optB88-vdW//rev-vdW-DF2 gives the reaction dmbd* + O* → CH3C(CH)C(CH2)CH3* + OH* on Ru(10-11) (dmbd: 2,3-dimethylbutadiene) (remark: the same calculation in rev-vdW-DF2 missed its lab check) a reaction barrier referenced to the separately adsorbed reactants of 1.25 eV. r²SCAN+rVV10//rev-vdW-DF2 predicts that the reaction MoCp(CO)2(NO)* + H* → Mo(CO)2(NO)* + CpH* on Mo(110) (remark: the same calculation in rev-vdW-DF2 missed its lab check; only an estimate, as no saddle converged) has a reaction barrier referenced to the separately adsorbed reactants of 3.59 eV.